RPBE//rev-vdW-DF2 predicts that CH2CCHC on Ru(0001) with 9.8 preadsorbed O atoms per nm² (1.02 nm² cell) (remark: the same calculation in rev-vdW-DF2 missed its lab check on clean surfaces; the layer rearranges into a higher form than its reference, and a lower one may exist) has a formation energy (against CH4(g) and H2(g)) of 6.68 eV and a change in adsorption energy from the clean surface (positive if weaker) of 1.84 eV.